DFT results

Within PBEsol, trigonal TaMoCO in P3m1 (same cell size and shape as TaMoCN) (remark: doubtful) is found to have an unscreened plasma energy averaged over polarisation directions of 5.280 eV and a free-carrier plasma energy in the ab plane of 6.052 eV.